Computed values

| compound | system | theory | remark | result |
|---|---|---|---|---|
| low-density a-InGaZnO4 (ρ = 5.24 g/cm³) | Zn atom (bonded to 4 O; 2.40 Å from the defect) at an O vacancy (charge +2; the missing O was bonded to 1 In, 1 Ga and 1 Zn; nearest metals In at 2.3 Å, Zn at 2.4 Å, Ga at 2.8 Å, In at 3.1 Å and Ga at 3.4 Å) | r²SCAN | such values missed their lab check; a learned potential made the glass | nuclear quadrupole coupling constant C_Q of ⁶⁷Zn 40.1 MHz; asymmetry ηQ of the quadrupole coupling tensor 0.67 |
| amorphous In-Ga-Zn oxide (In:Ga:Zn = 1:1:2) | Zn atom (bonded to 5 O; 3.68 Å from the defect) at interstitial H (charge -1; as H on metal; nearest metals Zn at 1.7 Å, Zn at 1.7 Å, Zn at 2.7 Å, In at 2.9 Å and Zn at 3.0 Å) | LAK on r2SCAN geometries | such values missed their lab check; a learned potential made the glass; usually not the lowest form at this charge | nuclear quadrupole coupling constant C_Q of ⁶⁷Zn 24.8 MHz |
| amorphous multicomponent oxide with In, Ga and Zn cations in a mole ratio of 1:1:4 | Zn atom (bonded to 4 O; 3.08 Å from the defect) at interstitial H (charge -1; as H on metal; nearest metals Zn at 1.7 Å, In at 2.0 Å, Zn at 2.4 Å, Zn at 3.1 Å and Ga at 3.3 Å) | HSE06 on r2SCAN geometries | such values missed their lab check; a learned potential made the glass; usually not the lowest form at this charge | nuclear quadrupole coupling constant C_Q of ⁶⁷Zn -11.2 MHz |
| amorphous In-Zn oxide (In:Zn = 1:3) | Zn atom (with a share of the trapped electrons; neighbours O at 1.85, 1.89 and 2.04 Å; nearest metal Zn at 2.61 Å; 1.92 Å from the defect) at an O vacancy (charge 0; the missing O was bonded to 1 In and 3 Zn; nearest metals Zn at 1.7 Å, In at 1.9 Å, Zn at 1.9 Å, Zn at 2.2 Å and Zn at 3.0 Å) | LAK on r2SCAN geometries | such values missed their lab check; a learned potential made the glass; it may ionize in a larger cell; the sign means little, as η is near 1 | nuclear quadrupole coupling constant C_Q of ⁶⁷Zn 38.3 MHz; asymmetry ηQ of the quadrupole coupling tensor 0.99 |